When Cl on O's site in amorphous InGaZnO4 of low density (5.53 g/cm³) (at an O site originally bonded to Ga at 1.86 Å, Zn at 1.94 Å, In at 2.32 Å, In at 2.40 Å) is calculated with r²SCAN (remark: a learned potential made the glass; not checked against measurements; one site in one model; a lower form of another sort isn't counted), the reaction energy of filling the O vacancy (negative if favourable) (from ½Cl2, charge 0 when empty and +1 when filled, Fermi level at the conduction band minimum) is -2.03 eV and the reaction energy of filling the O vacancy (negative if favourable) (from ½Cl2, charge +2 when empty and +1 when filled, Fermi level at the conduction band minimum) is -1.71 eV.
When gaseous MoHF5 (name: pentafluorohydridomolybdenum) is calculated with binary-encounter-Bethe (BEB) theory on Hartree-Fock orbitals with an ωB97M-V threshold (remark: not checked against measurements; Hartree-Fock's electronic state may differ from DFT's), the electron-impact ionization rate coefficient (Maxwellian electrons, kT = 2 eV) is 1.6e-17 m³/s, the electron-impact ionization rate coefficient (Maxwellian electrons, kT = 3 eV) is 2.5e-16 m³/s, the electron-impact ionization rate coefficient (Maxwellian electrons, kT = 5 eV) is 3.2e-15 m³/s and the electron-impact ionization rate coefficient (Maxwellian electrons, kT = 10 eV) is 2.9e-14 m³/s.
When the gas-phase reaction SnH3(NiPr2) → SnH3 + NiPr2 is calculated with ωB97M-V//PBE0-D3(BJ) (remark: not checked against measurements), the bond dissociation enthalpy at 298 K is 245.3 kJ/mol, the Gibbs energy of reaction at 298 K and 1 bar is 193 kJ/mol, the Gibbs energy of reaction at 500 K and 1 bar is 156 kJ/mol and the Gibbs energy of reaction at 700 K and 1 bar is 121 kJ/mol.
We ran transition-state theory on optB88-vdW//r2SCAN+rVV10 on the reaction [C4H9S]* + GaMe3 → Me* + [C4H9S]GaMe2 (GaMe3 = trimethylgallium) at a full inhibitor layer of butanethiol (bound by BuSH → C4H9S* + ½ H2; 5.9 per nm²) on Mo (110), bare (1.54 nm² cell, gas at 10 Pa) (remark: not checked against measurements; a higher saddle may lie on the way; from a constrained structure, not a true saddle; other bonds change too; with estimated vibrations) and found that its log10 of the net rate per site in s⁻¹, ignoring competing reactions (150 °C) is -30.1, its log10 of the net rate per site in s⁻¹, ignoring competing reactions (250 °C) is -24.6 and its log10 of the net rate per site in s⁻¹, ignoring competing reactions (350 °C) is -20.8.
We ran r²SCAN on SiO2 (P3_121) (α-quartz structure, in shear on (11-20) along [0001], other stresses relaxed) (remark: the indices depend on the axes' setting, which may be turned 180° about c from the usual one) and found that its volume change (at 10.5% shear strain) is 2.6 %.
When the Mg-substituted Σ5 (310)[001] STGB (Al site) of CsCl-type RuAl (3.55 solute atoms per nm²) is calculated with LAK + Landauer transport (remark: the same calculation in r2SCAN missed its lab check on pure metals' clean boundaries; may not be converged), the specific resistance added to the clean boundary's is 0.1 fΩ m², the specific resistance is 2.67 fΩ m², the mean electron reflection probability is 77.7 % and the Landauer conductance per area is 0.2905 ×10¹⁵ S/m².
We ran RPBE-D3//r2SCAN+rVV10 on SF6 on clean Si(100)-p(2×2) with buckled dimers (coverage 0.85 per nm², reacted: split into SF3 (on Si) and 3 × F (on Si), 3 S-F bonds opened) (remark: the same calculation in r2SCAN+rVV10 missed its lab check; other products may be lower) and found that its reactive adsorption energy from the gas (negative if exothermic) is -8.75 eV.
When the aqueous conversion of [Pb(NH2OH)2(H2O)3]²⁺ (roughly square pyramidal, singlet, ligand bound by 1 O on N and 1 amine N, protonated at O on N and amine N) to [Pb(NH2OH)2(H2O)]²⁺ (trigonal pyramidal, singlet, ligand bound by 2 O on N, protonated at amine N ×2) (balanced by liquid water; ligand, in any protonation state: hydroxylamine) is calculated with ωB97M-V/SMD//B3LYP-D4 with no outer waters (remark: not checked against measurements), the standard Gibbs energy change at 25 °C is 3.0 kJ/mol.